SrRhIrP2 (space group I-4m2)
functional: r2SCAN meta-GGA
absorption of a small sphere in water (400 to 700 nm): 18 μm²/μm³
absorption of a small sphere in water (700 to 1350 nm): 9.5 μm²/μm³

YScAg2 (space group P4/mmm)
functional: r2SCAN meta-GGA
absorption of a small sphere in water (400 to 700 nm): 30 μm²/μm³
absorption of a small sphere in water (700 to 1350 nm): 8.8 μm²/μm³

K3 P2 Pd3 (space group R-3m, rhombohedral)
functional: r2SCAN meta-GGA
absorption of a small sphere in water (400 to 700 nm): 21 μm²/μm³
absorption of a small sphere in water (700 to 1350 nm): 11 μm²/μm³

La3 Mg1 Zn4 (space group R-3m, rhombohedral)
functional: r2SCAN meta-GGA
absorption of a small sphere in water (400 to 700 nm): 20 μm²/μm³
absorption of a small sphere in water (700 to 1350 nm): 4.6 μm²/μm³

Fr1 Pb1 Sn1 (space group P4/nmm, tetragonal)
functional: r2SCAN meta-GGA
absorption of a small sphere in water (400 to 700 nm): 13 μm²/μm³
absorption of a small sphere in water (700 to 1350 nm): 9.4 μm²/μm³

Ba3 Ga2 (space group C2/c, monoclinic)
functional: r2SCAN meta-GGA
absorption of a small sphere in water (400 to 700 nm): 23 μm²/μm³
absorption of a small sphere in water (700 to 1350 nm): 6.3 μm²/μm³

Mg4 Ni1 (space group I4/m, tetragonal)
functional: r2SCAN meta-GGA
absorption of a small sphere in water (400 to 700 nm): 9.9 μm²/μm³
absorption of a small sphere in water (700 to 1350 nm): 3.9 μm²/μm³

Al1 Ga2 Ni5 (space group Cmmm, orthorhombic)
functional: r2SCAN meta-GGA
absorption of a small sphere in water (400 to 700 nm): 22 μm²/μm³
absorption of a small sphere in water (700 to 1350 nm): 4.0 μm²/μm³

Bi2 Ga1 Pd3 (space group Cmc2_1, orthorhombic)
functional: r2SCAN meta-GGA
absorption of a small sphere in water (400 to 700 nm): 16 μm²/μm³
absorption of a small sphere in water (700 to 1350 nm): 3.4 μm²/μm³

Mg5 Pt2 Y1 (space group Immm, orthorhombic)
functional: r2SCAN meta-GGA
absorption of a small sphere in water (400 to 700 nm): 23 μm²/μm³
absorption of a small sphere in water (700 to 1350 nm): 3.8 μm²/μm³

K8 O6 Pa1 (space group R-3, rhombohedral)
functional: r²SCAN+rVV10
absorption of a small sphere in water (400 to 700 nm): 6.6 μm²/μm³
absorption of a small sphere in water (700 to 1350 nm): 1.9 μm²/μm³

C2 Hf4 Si1 Sn1 (space group P-6m2, hexagonal)
functional: r2SCAN meta-GGA
absorption of a small sphere in water (400 to 700 nm): 14 μm²/μm³
absorption of a small sphere in water (700 to 1350 nm): 6.8 μm²/μm³

In3 La4 Sn1 (space group I4/mmm, tetragonal)
functional: r2SCAN meta-GGA
absorption of a small sphere in water (400 to 700 nm): 19 μm²/μm³
absorption of a small sphere in water (700 to 1350 nm): 4.3 μm²/μm³

Al4 Cr2 Hf1 (space group I4/mmm, tetragonal)
functional: r2SCAN meta-GGA
absorption of a small sphere in water (400 to 700 nm): 10 μm²/μm³
absorption of a small sphere in water (700 to 1350 nm): 4.1 μm²/μm³

Ba4 Pd1 Pt3 (space group Pmm2, orthorhombic)
functional: r2SCAN meta-GGA
absorption of a small sphere in water (400 to 700 nm): 14 μm²/μm³
absorption of a small sphere in water (700 to 1350 nm): 5.1 μm²/μm³

Co1 Nd1 Si3 (space group I4mm, tetragonal)
functional: r2SCAN meta-GGA
absorption of a small sphere in water (400 to 700 nm): 12 μm²/μm³
absorption of a small sphere in water (700 to 1350 nm): 3.9 μm²/μm³

La2YbH8 (space group Immm)
functional: r2SCAN meta-GGA
absorption of a small sphere in water (400 to 700 nm): 4.6 μm²/μm³
absorption of a small sphere in water (700 to 1350 nm): 3.8 μm²/μm³

B2 Yb1 (space group P6/mmm, hexagonal)
functional: r2SCAN meta-GGA
absorption of a small sphere in water (400 to 700 nm): 30 μm²/μm³
absorption of a small sphere in water (700 to 1350 nm): 8.4 μm²/μm³

Ag2 O4 Te1 (space group Pbam, orthorhombic)
functional: r2SCAN meta-GGA
absorption of a small sphere in water (400 to 700 nm): 5.3 μm²/μm³
absorption of a small sphere in water (700 to 1350 nm): 2.7 μm²/μm³

Cd1 Ga1 Rb2 Sb2 (space group Ibam, orthorhombic)
functional: r²SCAN+rVV10
absorption of a small sphere in water (400 to 700 nm): 13 μm²/μm³
absorption of a small sphere in water (700 to 1350 nm): 4.3 μm²/μm³

Co4 Fe1 (space group I4/m, tetragonal)
functional: r2SCAN meta-GGA
absorption of a small sphere in water (400 to 700 nm): 15 μm²/μm³
absorption of a small sphere in water (700 to 1350 nm): 5.0 μm²/μm³

TaRhGa (space group P-62m)
functional: r2SCAN meta-GGA
absorption of a small sphere in water (400 to 700 nm): 9.0 μm²/μm³
absorption of a small sphere in water (700 to 1350 nm): 3.1 μm²/μm³

Ir5 Mo2 Rh1 (space group Amm2, orthorhombic)
functional: r2SCAN meta-GGA
absorption of a small sphere in water (400 to 700 nm): 5.9 μm²/μm³
absorption of a small sphere in water (700 to 1350 nm): 3.2 μm²/μm³

Ca1 In2 Ir4 Sn4 (space group I-42m, tetragonal)
functional: r2SCAN meta-GGA
absorption of a small sphere in water (400 to 700 nm): 7.1 μm²/μm³
absorption of a small sphere in water (700 to 1350 nm): 2.4 μm²/μm³

Ag4 Mg1 (space group I4/m, tetragonal)
functional: r2SCAN meta-GGA
absorption of a small sphere in water (400 to 700 nm): 36 μm²/μm³
absorption of a small sphere in water (700 to 1350 nm): 0.58 μm²/μm³

Ba2 Ga2 Rh1 (space group C2/m, monoclinic)
functional: r2SCAN meta-GGA
absorption of a small sphere in water (400 to 700 nm): 24 μm²/μm³
absorption of a small sphere in water (700 to 1350 nm): 6.4 μm²/μm³

TiCuB (space group Cmcm)
functional: r2SCAN meta-GGA
absorption of a small sphere in water (400 to 700 nm): 12 μm²/μm³
absorption of a small sphere in water (700 to 1350 nm): 4.8 μm²/μm³

Ag1 Ca5 Ga4 (space group P4/mmm, tetragonal)
functional: r2SCAN meta-GGA
absorption of a small sphere in water (400 to 700 nm): 30 μm²/μm³
absorption of a small sphere in water (700 to 1350 nm): 4.9 μm²/μm³

In1 Nb1 V2 (space group P4/mmm, tetragonal)
functional: r2SCAN meta-GGA
absorption of a small sphere in water (400 to 700 nm): 8.6 μm²/μm³
absorption of a small sphere in water (700 to 1350 nm): 3.2 μm²/μm³

B1 In1 Y3 (space group Pm-3m, cubic)
functional: r2SCAN meta-GGA
absorption of a small sphere in water (400 to 700 nm): 14 μm²/μm³
absorption of a small sphere in water (700 to 1350 nm): 8.3 μm²/μm³

Al1 Ga1 N2 Sc4 (space group P-6m2, hexagonal)
functional: r2SCAN meta-GGA
absorption of a small sphere in water (400 to 700 nm): 22 μm²/μm³
absorption of a small sphere in water (700 to 1350 nm): 7.2 μm²/μm³

Ge3Se2S (space group C2/m)
functional: r2SCAN meta-GGA
absorption of a small sphere in water (400 to 700 nm): 6.7 μm²/μm³
absorption of a small sphere in water (700 to 1350 nm): 1.5 μm²/μm³